MACE-MPA-0 (machine-learned potential) predicts that Sc$_4$NbV$_3$Si$_4$ (space group I$\bar{4}$2m) (remark: doubtful: the cell is unstable against strain in DFT) has a bulk modulus of 104 GPa.